DFT results

PBE+D3(BJ) predicts that TiMo2NbS8 [P3m1, trigonal] (ε_biax = +1% in the (0001) plane) has an a of 3.254 Å, a lattice parameter c of 23.72 Å, a crystallographic density D_x of 4.499 g/cm^3, a mean nearest-neighbour (NN) spacing of 2.428 Å, a minimum first-shell distance around S of 2.409 Å and a longest S bond length in the first coordination shell of 2.458 Å.